First-principles data

At the PBEsol ΔSCF on r²SCAN+rVV10 geometries level, a C atom (in C4H9AlO; bonded to 3 H and C; one of 2 alike) of the adsorbed product of the step O-AlMe(OiPr)* + H → O-Al(OiPr)(CH2)* + H2 (earlier: AlMe2(OiPr) monomer binds at O-H and loses Me as CH4) on hydroxylated α-cristobalite SiO₂(101) (single silanols, 4.9 OH/nm²) (adsorbed at an areal density of 0.61/nm²) (remark: its lab check passed, but had no case like this; the product may have lower forms) shows a C 1s core ionization energy (relative to the vacuum level of the surface with no adsorbate, calibrated using one experimental peak) of 289.88 eV.
At the optB88-vdW//rev-vdW-DF2 level, cyclo[CH₂CH₂CH₂CH₂CH₂CH]* + * → cyclo[CH₂CH₂CH₂CH₂CHCH]* + H* over Ru(0001) (remark: not checked against measurements) shows a reaction energy E_rxn, non-interacting separate adsorbates of -0.35 eV.
At the r²SCAN+rVV10 level, a free-standing (01-11) film of 2 cation layers cut from hexagonal (P-3m1) La2O3 (indexing cell: 3.9 × 3.9 × 6.1 Å, adsorbates: none) (remark: not checked against measurements; the k-mesh can miss a band edge) shows a bulk-referenced electron affinity (average of the two surfaces) of 0.96 eV.
At the r2SCAN meta-GGA level, Mn in an interstitial position in 2H-aluminum nitride (remark: a lower state may be missing) shows a Mn site-projected magnetic moment inside the PAW augmentation sphere, defect charge -1 of 1.82 μ_B.
At the optB88-vdW//rev-vdW-DF2 level, adsorbed SiClOC(CH₃)(CHC(CH₃)(O)) on NiSi₂(111) with Si termination (remark: the same calculation in rev-vdW-DF2 missed its lab check) shows an E_form relative to CH₄, H₂O, SiH₄, HCl and H₂ gases of 2.17 eV.
According to transition-state theory on r²SCAN+rVV10, one NH3 molecule in amorphous hydrogenated silicon with 10 at.% hydrogen content (simulated as H₁₂Si₁₀₈) (at the bottleneck of one cell, 17-membered Si ring, centered 0.81 Å from the nearest atom of the unperturbed glass, shortest contact H–H 1.64 Å) (remark: not checked against measurements; a learned potential made the glass; may hold only below about 10^-5 Pa; for the intact gas, which may also react with the glass; uncertain by an order of magnitude or more; a real film may be far more permeable) has a log₁₀[P/(mol m⁻¹ s⁻¹ Pa⁻¹)] (that cell, dilute gas, 25 °C) of -35.4.
At the CCSD(T)//PBE0-D3(BJ) level, the gas-phase reaction NbF5(SMe2) → NbF5 + Me2S (remark: not checked against measurements) shows a bond dissociation enthalpy at 298 K of 91.4 kJ mol⁻¹.
At the r²SCAN + harmonic transition-state theory level, interstitial Ar diffusion in RuAl (ruthenium aluminide) [Pm-3m] (remark: not checked against measurements; the small cell strains the interstitial, raising its energy; the small cell strains the saddle, raising its energy; the barrier differs much at the rougher settings that chose the path; rough, as the barrier is comparable to kT; most of the impurity would be trapped at vacancies, so a measured diffusivity would be lower) shows a log10 of the diffusion coefficient in m²/s at 100 °C of -8.6, a log10 of the diffusion coefficient in m²/s at 400 °C of -8.0, a log10 of the diffusion coefficient in m²/s at 800 °C of -7.7, a diffusion E_a (local Arrhenius slope, 400 °C) of 0.11 eV and a log10 D_0 (D_0 in m²/s, T = 400 °C) of -7.2.
At the ωB97M(2)//PBE0-D3(BJ) level, the gas-phase reaction ReH(CO)5 → Re(CO)5 + H (remark: not checked against measurements) shows a bond dissociation enthalpy at 298 K of 317.4 kJ mol⁻¹.
According to r²SCAN+rVV10, a 4-layer MoSe₂ slab in the AbA-BcB-CaC-AcA configuration (stacking written from the bottom layer up, anion sites capitalized) (remark: not checked against measurements) has a site-averaged electrostatic potential difference φ_2 − φ_1 (layers indexed bottom to top) of -40.6 mV, a 2D electron density gained by layer 2 from layer 1 beneath it of 1.41 ×10¹² cm⁻², a site-averaged electrostatic potential difference φ_3 − φ_2 (layers indexed bottom to top) of -49.1 mV, a 2D electron density gained by layer 3 from layer 2 beneath it of 1.51 ×10¹² cm⁻², a site-averaged electrostatic potential difference φ_4 − φ_3 (layers indexed bottom to top) of -8.7 mV and a 2D electron density gained by layer 4 from layer 3 beneath it of 0.08 ×10¹² cm⁻².
According to r²SCAN+rVV10, a free-standing (111) film of 5 cation layers cut from polar orthorhombic (Pca21) HfO2 (polar axis c, with 3 H2O taken up on each face and 1 × (H⁺ taken off on the positive face and H⁺ added on the negative face) per 45 Å² cell) (remark: not checked against measurements) has a percent change in the distance between cation planes 1 and 2 with respect to the bulk (counting from the positively polarized surface) of 0.3 %, a percent change in the distance between cation planes 2 and 3 with respect to the bulk (counting from the positively polarized surface) of 0.0 %, a percent change in the distance between cation planes 3 and 4 with respect to the bulk (counting from the positively polarized surface) of 0.0 % and a percent change in the distance between cation planes 4 and 5 with respect to the bulk (counting from the positively polarized surface) of -0.2 %.
According to r²SCAN+rVV10//rev-vdW-DF2, AlI₂ on Al/Sc-terminated Al₃Sc(111) (remark: the same calculation in rev-vdW-DF2 missed its lab check) has a formation energy, ΔE_form, using solid Al, HI gas and H₂ gas as references of -3.46 eV.
According to rev-vdW-DF2//r²SCAN+rVV10, the etch step (*Ge)SiF3 + HF(g) → *GeH + SiF4(g) (HF breaking the last Si-Ge back bond; once the site has reacted with 2 F2) on Si0.5Ge0.5(100)-(2×1), with one F on each dimer atom (at a site where one Si atom starts bonded to F at 1.56, F at 1.59, F at 1.59, Ge at 2.36 Å, 1.22 nm² cell) (remark: not checked against measurements; one random arrangement of the alloy) has an energy of adsorption before the reaction step (negative if bound) of -0.40 eV.
At the r²SCAN with semicore states level, an In atom (bonded to 6 O at 2.11 to 2.35 Å) in In-Ga-Zn oxide (amorphous, 1:2:1 metal atomic ratio) (pristine structure from quench run 1) (remark: such values missed their lab check, which had only other elements; a learned potential made the glass) shows a ¹¹⁵In C_Q of 228 MHz.
According to DD-r²SCAN, a W atom occupying a Si lattice site in 4H-silicon carbide (ground-state structure at each charge state q) (remark: not checked against measurements) has a lowest principal value of the elastic dipole tensor for q = +2, E_F = E_VBM (positive = expansive) of -1.2 eV, an intermediate principal value of the elastic dipole tensor (positive = expansive) for charge state +2, Fermi level at the VBM of 12.7 eV and a largest eigenvalue of the defect force-dipole tensor at charge +2, with the Fermi level at the valence band edge (positive when the defect expands the lattice) of 12.7 eV.
According to RPBE, Al₂O₃ (alumina) [R-3c] (corundum-type, under pure shear stress along [-1100] on (0001)) (remark: past the first instability in r2SCAN) has a Cauchy shear stress τ under 21% shear deformation of 17.4 GPa, a Cauchy shear stress τ under 22.8% shear deformation of 17.0 GPa and a Cauchy shear stress τ under 24.5% shear deformation of 15.5 GPa.
According to PBE0-D3(BJ)//ωB97X-D3(BJ), the gas-phase dissociative electron attachment e⁻ + SiMe2F → SiMe2⁻ + F (remark: not checked against measurements) has a 0 K thermochemical limit for the reaction of 4.99 eV.
At the HSE06 on r²SCAN geometries level, an O atom (bonded to 1 In, 1 Ga and 2 Zn at 2.01 to 2.21 Å) in In-Ga-Zn oxide (amorphous, 1:3:6 metal atomic ratio) (pristine structure from quench run 4) (remark: such values missed their lab check; a learned potential made the glass) shows a C_Q(¹⁷O) of -2.37 MHz.
At the B2GP-PLYP-D3(BJ)//ωB97X-D3(BJ) level, the HfCl₃(C₂H₄)⁺ + Cl + 2e⁻ channel in electron ionization of gaseous HfCl₄(C₂H₄) (remark: not checked against measurements) shows a 0 K thermochemical limit for the reaction of 11.25 eV.
At the ωB97M-V/SMD//B3LYP-D4 with no outer waters level, the aqueous half-reaction [Mn(OH)(H2O)5]²⁺ + H⁺ + e⁻ ⇌ [Mn(H2O)6]²⁺ (remark: this method missed its lab check; the method's mean absolute error on like measurements is 0.49 V) shows a standard reduction potential on the SHE scale of 1.79 V.
At the r²SCAN+rVV10 level, the reaction MoOF4 → MoOF3* + F* (opening one of the surface's Si-Si bonds) on Si(100)-(2×1), with one H on each dimer atom (1.18 nm² cell) (remark: this method missed its lab check on barriers; a lower path may exist; a spin crossing wasn't calculated; a structure isn't fully relaxed; an electron probably moves on adsorption) shows an activation energy from the adsorbed state of 1.17 eV.
According to HSE06 on r²SCAN geometries, a Zn atom (bonded to 5 O; 3.81 Å from the defect) at an O vacancy holding one H (charge -1; as H on metal; the missing O was bonded to 1 In and 3 Ga; nearest metals Ga at 2.0 Å, Ga at 2.2 Å, Ga at 2.5 Å, In at 2.5 Å and In at 2.9 Å) in amorphous-phase InGaZnO₄ (remark: such values missed their lab check; a learned potential made the glass; metals trap two of the electrons, and in HSE06 such forms are almost never as stable as charge +1) has a ⁶⁷Zn quadrupolar coupling constant C_Q of 16.9 MHz.
At the r2SCAN meta-GGA level, an O atom (bonded to 2 In and 2 Zn; 3.27 Å from the defect) (the lower in shift of 2 such) at an O vacancy holding one H (charge +1; as H on metal; the missing O was bonded to 3 In and 1 Zn; nearest metals In at 2.0 Å, In at 2.3 Å, In at 2.5 Å, Zn at 2.6 Å and Zn at 2.6 Å) in amorphous InZnO_x (In/Zn = 1/1) (remark: not checked against measurements; a learned potential made the glass; without the cell's charged background, about 0.2 eV higher per unit of positive charge; with the core hole its sign may differ) shows an initial-state O 1s binding energy relative to the average for oxygen in the defect-free film of -0.14 eV and an initial-state oxygen 1s core-electron binding energy minus that of the same atom without the defect of -0.07 eV.
According to ωB97M-V//ωB97X-D3(BJ), the gas-phase dissociation AlMe2(tBu)⁺ → AlMe(tBu)⁺ + CH3 (remark: not checked against measurements) has a D(0 K) of 1.84 eV.